Simulation summary

| Formula | Symmetry | Functional | V/N [A^3/atom] |
|---|---|---|---|
| Tb16PdP15 | Im-3m, cubic | r2SCAN meta-GGA | 23.1 |
| La12Ni6Ag | Im-3 | r2SCAN meta-GGA | 27.5 |